DFT results

niobium molybdenum nitride Nb$_{5}$MoN$_{6}$ (space group Amm2, #38), uniaxial [010] strain of +2% by PET-OMAD-S (machine-learned potential) -> atomic volume 10 Å³ per atom
AlB$_{5}$N$_{6}$ (space group P$\bar{6}$2m, #189) by PBE+D3 -> calculated minimum direct energy gap 3.408 eV